DFT results

## L12 TaIr3 in Pm-3m, No. 221, +0.75% biaxial strain in the (001) plane
r2SCAN results
remark: without LO-TO splitting
maximum zone-center phonon frequency (no LO-TO splitting): 176 cm⁻¹

## Y2InAlN4 in P2/m, No. 10
PBE0 results
theoretical band-gap energy: 3.33 eV